Calculated properties

[hybrid DFT (HSE06)] 4H-SiC (P63mc), Cl on C's site next to a vacancy of Si, 4H polytype, charge +1, spin 1, on the hexagonal site of Si and the quasi-cubic site of C, about Cs symmetry, nucleus: C with 3 Si at 1.83 to 1.84 Å, with the most spin, mean of 2 alike: principal ¹³C hyperfine coupling constant of smallest magnitude = 33.8 MHz, A(¹³C) principal value (second largest in magnitude) = 34.4 MHz, ¹³C hyperfine tensor eigenvalue with the largest absolute value = 109 MHz, core contribution to A_iso(¹³C) = -28.4 MHz
[hybrid DFT (HSE06)] cubic diamond (carbon), substitutional Cl (Cl_C), charge -1, spin 1, about C2v symmetry, nucleus: C with 4 C at 1.48 to 1.56 Å, 1.48 Å from the atom with the most spin, mean of 4 alike: principal ¹³C hyperfine coupling constant of smallest magnitude = -11.0 MHz, A(¹³C) principal value (second largest in magnitude) = -12.1 MHz, ¹³C hyperfine tensor eigenvalue with the largest absolute value = -12.9 MHz, core contribution to A_iso(¹³C) = 1.62 MHz